DFT results

Si grown at 1200 °C and doped with B to 10^18.15 cm⁻³
functional: VASP (PBEsol)
log10 of the free hole concentration p in cm⁻³: 18.12
log₁₀(compensating charge density/cm⁻³): 13.03
log10 of the solid solubility limit in atoms/cm³: 20.22
dopant supersaturation: -0.735 eV

gallium-doped 4H-SiC with a doping concentration of 10^19 cm⁻³, grown at 1525 °C and anion share 0.8
functional: VASP (PBEsol)
log10 of the free hole concentration p in cm⁻³: 18.25
log₁₀(compensating charge density/cm⁻³): 13.76
dopant supersaturation: 0.181 eV